First-principles data

Compound	Space group	Case	Functional	Vacuum work function [eV]
Mo4WNb2	#42	(100) facet, d_slab = 6.3 Å	r2SCAN	3.78
Au2PdMg8	#71	(001) facet, d_slab = 12.5 Å	v2-sregTM	3.91